DFT results

Formula & System & Theory & Remark & Result \\
\hline
water attack facilitated by H$_3$PO$_4$(aq) on the SiN_x model cluster SiF$_3$-NHSiH$_3$ with rupture of the Si–N bond & 3 added explicit waters, c(etchant) = 1 mol/L, along the associative path & ωB97M-V/SMD//B3LYP-D4 & this method missed its lab check; the change with temperature is unreliable; ωB97M-V's Si-N barriers are far below those from measured etch rates & effective activation Gibbs energy at 80 °C (maximum rise above the lowest preceding minimum, reactants included) 51.4 kJ mol⁻¹; decadic logarithm of the Eyring–Polanyi rate per bond in s⁻¹ at 80 °C with etchant at 1 mol dm⁻³ 5.3; effective activation Gibbs energy at 160 °C (maximum rise above the lowest preceding minimum, reactants included) 69.6 kJ mol⁻¹; decadic logarithm of the Eyring–Polanyi rate per bond in s⁻¹ at 160 °C with etchant at 1 mol dm⁻³ 4.6 \\
neutral Si–Ge bond hydrolysis in Si(OH)$_3$–GeH$_3$ (SiGe cluster model) in water & associative pathway in pure water, 3 extra explicit H2O & ωB97M-V/SMD//B3LYP-D4 & this method missed its lab check; the change with temperature is unreliable; ωB97M-V's barriers for Ge and SiGe are far above those from measured etch rates & effective activation Gibbs energy at 80 °C (maximum rise above the lowest preceding minimum, reactants included) 89.6 kJ mol⁻¹; log10 of the pseudo-first-order Eyring rate constant per bond in s⁻¹ at 80 °C in pure water -0.4; effective activation Gibbs energy at 160 °C (maximum rise above the lowest preceding minimum, reactants included) 104.4 kJ mol⁻¹; log10 of the pseudo-first-order Eyring rate constant per bond in s⁻¹ at 160 °C in pure water 0.4 \\
reaction of NH$_2$OH, via its O atom, with the SiO$_2$ cluster model Si(OH)$_2$F-OSiH$_3$ that breaks the Si–O bond in aqueous solution & 3 added explicit waters, c(etchant) = 1 mol/L, along the associative path & ωB97M-V/SMD//B3LYP-D4 & this method missed its lab check; the change with temperature is unreliable & effective activation Gibbs energy at 80 °C (maximum rise above the lowest preceding minimum, reactants included) 84.0 kJ mol⁻¹; decadic logarithm of the Eyring–Polanyi rate per bond in s⁻¹ at 80 °C with etchant at 1 mol dm⁻³ 0.4 \\
reaction in water of the OH⁻ anion with the silicon nitride model compound Si(NHSiH$_3$)$_2$(NH$_2$)-NH$_2$ to break the Si–N bond & 3 added explicit waters, c(etchant) = 1 mol/L, along the associative path & ωB97M-V/SMD//B3LYP-D4 & this method missed its lab check; the change with temperature is unreliable; ωB97M-V's Si-N barriers are far below those from measured etch rates & effective activation Gibbs energy at 80 °C (maximum rise above the lowest preceding minimum, reactants included) 70.2 kJ mol⁻¹; decadic logarithm of the Eyring–Polanyi rate per bond in s⁻¹ at 80 °C with etchant at 1 mol dm⁻³ 2.5 \\